Computed values

When the reaction Si-Si + H2 → Si-H + H-Si of one molecule with one Si-Si bond in a-Si:H (10% H, H$_{12}$Si$_{108}$ cell) (at one 2.34 Å bond picked for a low transition state, with the attacked Si bonded to 4 Si, and the leaving Si to 4 Si at angles of 93°, 104° and 139° to the bond) is calculated with transition-state theory on r²SCAN+rVV10 (remark: not checked against measurements; a learned potential made the glass; other bonds change too; some cells of the glass have a lower form; the highest of 3 saddles; rough, as the saddle's unstable mode wasn't resolved; no tunnelling or back reaction), the decadic logarithm of the rate in s⁻¹, normalised per bond, with the dissolved molecules in equilibrium with 1 bar of gas at 400 °C is 0.3 and the decadic logarithm of the rate in s⁻¹, normalised per bond, with the dissolved molecules in equilibrium with 1 bar of gas at 900 °C is 3.1.

We ran transition-state theory on r²SCAN+rVV10 on the reaction Si-N + NH3 → Si-NH2 + H-N of one molecule with one Si-N bond in Si$_3$N$_4$ glass (at one 1.8 Å bond picked for a low transition state, with the attacked Si bonded to 4 N, and the leaving N to 3 Si at angles of 114° and 115° to the bond) (remark: not checked against measurements; a learned potential made the glass; other bonds change too; may be several orders of magnitude too high; the attacked bond doesn't fully break; no tunnelling or back reaction) and found that its decadic logarithm of the rate in s⁻¹, normalised per bond, with the dissolved molecules in equilibrium with 1 bar of gas at 25 °C is -13.8.

When the reaction Al-O + H2O → Al-OH + H-O of one molecule with one Al-O bond in Al$_2$O$_3$ glass (at one 1.78 Å bond picked as typical, with the attacked Al bonded to 5 O, and the leaving O to 3 Al at angles of 129° and 136° to the bond) is calculated with transition-state theory on r²SCAN+rVV10 (remark: not checked against measurements; a learned potential made the glass; other bonds change too; the search is unsure in glasses with a metal; rough, as the saddle's unstable mode wasn't resolved; the attacked bond doesn't fully break; a higher saddle may lie on the way; no tunnelling or back reaction), the decadic logarithm of the rate in s⁻¹, normalised per bond, with the dissolved molecules in equilibrium with 1 bar of gas at 400 °C is -8.1 and the decadic logarithm of the rate in s⁻¹, normalised per bond, with the dissolved molecules in equilibrium with 1 bar of gas at 900 °C is -2.9.